Computed values

Q: What does DFT-r2SCAN give for Zn₂Ru₄FeGe (P4/mmm, tetragonal)?
A: The electrons per atom (filled shells, Ge 4s) is 1.3, the band centre from the Fermi level (filled shells, Ge 4s) is -9.71 eV, the electrons per atom (filled shells, Ge 4p) is 2.9 and the band centre from the Fermi level (filled shells, Ge 4p) is -4.43 eV.

Task: estimate the r2SCAN+U result for AgFeV2O7 (P-1).
Answer: electrons per atom (filled shells, Ag 4d) 9.8, band centre from the valence band top (filled shells, Ag 4d) -1.65 eV, electrons per atom (filled shells, Fe 3d) 5.6, band centre from the valence band top (filled shells, Fe 3d) -6.47 eV, electrons per atom (filled shells, V 3d) 2.9 and band centre from the valence band top (filled shells, V 3d) -4.12 eV

Task: estimate the DFT-r2SCAN result for Cu₄SrF₁₂ (Im3̄, cubic).
Answer: electrons per atom (filled shells, Cu 3d) 8.9, band centre from the Fermi level (filled shells, Cu 3d) -3.64 eV, electrons per atom (filled shells, F 2p) 5.7 and band centre from the Fermi level (filled shells, F 2p) -3.99 eV

Q: What does DFT-r2SCAN give for Al₂Cu₂Sc (I4/mmm, tetragonal)?
A: The electrons per atom (filled shells, Sc 3d) is 1.8, the band centre from the Fermi level (filled shells, Sc 3d) is -1.68 eV, the electrons per atom (filled shells, Cu 3d) is 9.7, the band centre from the Fermi level (filled shells, Cu 3d) is -3.65 eV, the electrons per atom (filled shells, Al 3p) is 2.6 and the band centre from the Fermi level (filled shells, Al 3p) is -3.38 eV.

Task: estimate the DFT-r2SCAN result for Cr₂ScB₂ (I4/mmm, tetragonal).
Answer: electrons per atom (filled shells, Sc 3d) 1.8, band centre from the Fermi level (filled shells, Sc 3d) -2.72 eV, electrons per atom (filled shells, Cr 3d) 5.1, band centre from the Fermi level (filled shells, Cr 3d) -2.29 eV, electrons per atom (filled shells, B 2p) 2.6 and band centre from the Fermi level (filled shells, B 2p) -3.30 eV

Task: estimate the DFT-r2SCAN result for TlCu₄Gd (F4̄3m, cubic).
Answer: electrons per atom (filled shells, Gd 5d) 2.4, band centre from the Fermi level (filled shells, Gd 5d) -3.23 eV, electrons per atom (filled shells, Gd 4f) 7.1, band centre from the Fermi level (filled shells, Gd 4f) -5.45 eV, electrons per atom (filled shells, Cu 3d) 9.7 and band centre from the Fermi level (filled shells, Cu 3d) -3.22 eV

Task: estimate the r2SCAN+rVV10 result for In₂Cs₃Cl₉ (R3̄c, rhombohedral).
Answer: electrons per atom (filled shells, Cs 5p) 6.0, band centre from the valence band top (filled shells, Cs 5p) -5.70 eV, electrons per atom (filled shells, In 5s) 0.8, band centre from the valence band top (filled shells, In 5s) -5.67 eV, electrons per atom (filled shells, In 5p) 1.4 and electrons per atom (filled shells, Cl 3p) 5.5

Q: What does r2SCAN+rVV10 give for water (H₂O) (Cmc2₁, orthorhombic)?
A: The electrons per atom (filled shells, H 1s) is 0.4, the band centre from the valence band top (filled shells, H 1s) is -5.54 eV, the electrons per atom (filled shells, O 2p) is 5.0 and the band centre from the valence band top (filled shells, O 2p) is -2.41 eV.